* BaTe₃Zr (space group Pnma, orthorhombic), wavelength: 248: HSE06 index of refraction at λ = 248 nm (HSE06) 2.61, birefringence at 248 nm from the HSE06 band structure 0.374
* LiS₂Sb (space group R3̄m, rhombohedral), wavelength: 248: HSE06 index of refraction at λ = 248 nm (HSE06) 2.95, birefringence at 248 nm from the HSE06 band structure 0.885
* GaSbTeZn (space group R3m, rhombohedral), wavelength: 248: HSE06 index of refraction at λ = 248 nm (HSE06) 2.87, birefringence at 248 nm from the HSE06 band structure 0.260
* BiLa₂NaSSe (space group P3̄m1, trigonal), wavelength: 248: HSE06 index of refraction at λ = 248 nm (HSE06) 2.62, birefringence at 248 nm from the HSE06 band structure 0.323
* Cu₂Pb₅Se₆ (space group C2/m, monoclinic), wavelength: 248: HSE06 index of refraction at λ = 248 nm (HSE06) 1.42, birefringence at 248 nm from the HSE06 band structure 0.155
* CuGe₃SbSe₅ (space group P3m1, trigonal), wavelength: 248: HSE06 index of refraction at λ = 248 nm (HSE06) 1.08, birefringence at 248 nm from the HSE06 band structure 0.059
* O₂Pd (space group Pbcn, orthorhombic), wavelength: 248: HSE06 index of refraction at λ = 248 nm (HSE06) 2.96, birefringence at 248 nm from the HSE06 band structure 0.843
* AlSbTeZn (space group Pmm2, orthorhombic), wavelength: 248: HSE06 index of refraction at λ = 248 nm (HSE06) 2.83, birefringence at 248 nm from the HSE06 band structure 0.352
* BaHfS3 (space group Pnma), wavelength: 248: HSE06 index of refraction at λ = 248 nm (HSE06) 2.31, birefringence at 248 nm from the HSE06 band structure 0.111
* SnSe (space group P63mc), wavelength: 248: HSE06 index of refraction at λ = 248 nm (HSE06) 2.63, birefringence at 248 nm from the HSE06 band structure 0.409
* Ga₄GeSnTe₂ (space group I4̄2m, tetragonal), wavelength: 248: HSE06 index of refraction at λ = 248 nm (HSE06) 2.40, birefringence at 248 nm from the HSE06 band structure 0.136